optB88-vdW//rev-vdW-DF2 run on reaction Rh(CH2CHCH2)(CO)2* → Rh(CH2CCH2)(CO)2* + H* on Si-terminated MnP-type RhSi(011) (axes b < a < c) precovered with 12.6 H per nm², 1.58 nm² cell (remark: the same calculation in rev-vdW-DF2 missed its lab check on clean surfaces' barriers; the layer rearranges into a higher form than its reference, and a lower one may exist; the barrier may be too low, as DFT didn't follow the whole path) finished: activation barrier from the adsorbed reactant = 2.00 eV, energy of the transition state relative to the gas-phase reactant = 0.51 eV, energy of the transition state less that on the clean surface, both relative to the gas = 1.43 eV
RPBE//rev-vdW-DF2 run on the reaction SiBrI3* → SiBrI2* + I* on Mo/Si-terminated tetragonal MoSi2(110) (remark: not checked against measurements) finished: reaction energy (each species adsorbed separately) = -0.84 eV
HISS run on β-gallium sesquioxide, (V_O + Zr_Ga) complex, on the Ga site with 6 O neighbours at a mean 2.00 Å and the O site with 3 Ga neighbours at a mean 1.87 Å, net spin 0 μB at charge +1 and 1 μB at charge 0 (remark: the pair isn't bound at some charges; such values missed their lab check) finished: relaxation energy (charge +1, from the geometry of charge 0) = 1.30 eV, Huang Rhys factor (charge +1, from the geometry of charge 0) = 51, effective phonon energy (charge +1, along the +1/0 configuration coordinate) = 21 meV, effective phonon energy (charge 0, along the +1/0 configuration coordinate) = 26 meV
B3LYP-D4/C-PCM run on the aqueous cleavage of the Si-N bond of Si(OH)3-NHSi(OH)3 (a cluster model of silicon nitride) by HF with HCl, 3 further explicit waters, etchant at 1 mol/L, its parts already together, associative path (remark: this method missed its lab check; ωB97M-V's Si-N barriers are far below those from measured etch rates) finished: Gibbs energy rise at 25 °C (between the two points that set ωB97M-V's barrier) = 12.7 kJ/mol
DFT-HSE06 run on hafnium zirconate in No. 2, K_Hf center, an ordered alloy (remark: the host's gap may be too narrow) finished: transition level above valence band (+1/-1) = 1.32 eV, transition level below conduction band (+1/-1) = 4.12 eV, transition level above valence band (-1/-3) = 1.70 eV, transition level below conduction band (-1/-3) = 3.75 eV
LAK on r2SCAN geometries run on a-In–Ga–Zn–O with cation ratio In:Ga:Zn = 1:4:1, O atom (bonded to 1 In, 1 Ga and 1 Zn; 3.39 Å from the defect) at interstitial H (charge -1; as a hydroxyl; nearest metals Ga at 2.4 Å, In at 2.4 Å, Ga at 2.5 Å, Zn at 2.6 Å and Ga at 2.7 Å) (remark: such values missed their lab check; a learned potential made the glass; metals trap two of the electrons, and in HSE06 such forms are almost never as stable as charge +1) finished: quadrupole coupling C_Q of ¹⁷O = 4.48 MHz
DFT-r2SCAN run on tetragonal iridium(IV) oxide in No. 136, bound I–vacancy pair, with the vacancy on the O site,, I next to 4 Ir and 6 O finished: vibrational energy ħω of I in the fixed host (lowest of three modes) = 21 meV, vibrational energy ħω of I in the fixed host (middle of three modes) = 31 meV, vibrational energy ħω of I in the fixed host (highest of three modes) = 40 meV
DFT-HSE06 run on ZnTe in F-43m, Nb on Zn's site (remark: spin-orbit coupling matters here, and is left out; less sure for a partly filled d or f shell) finished: transition level above valence band (+1/0) = 1.40 eV, transition level below conduction band (+1/0) = 0.92 eV